Computed values

We ran r2SCAN+rVV10 on a free-standing (100) film of 6 cation layers cut from polar orthorhombic (Pca21) ZrO2 (polar axis c, 1×2 cell, bare, doped with 1 Y for Zr and 1 interstitial H per 51 Å² cell, dopants in the middle layers) (remark: not checked against measurements; the doped film is only metastable) and found that its mean effective coordination number of Y is 6.7, its mean bond length of Y is 2.270 Å, its mean Bader charge of Y is 2.25 e, its shortest distance from Y to H is 2.78 Å and its mean change in the bond vectors far from the dopants is 0.04 Å.